First-principles data

crystal  symmetry  system  theory  electron affinity [eV]
WMoS4  Cmm2  sheet, 3 layers  r2SCAN+D3(BJ)  4.23
Cs₂PdH₂(001)  Pnnm  film 13.6 angstroms in thickness  DFT-LDA  1.63